Simulation summary

In<sub>2</sub>Al<sub>4</sub>As<sub>5</sub>P in #156 by SOGGA -> average electron effective mass 0.16 m_e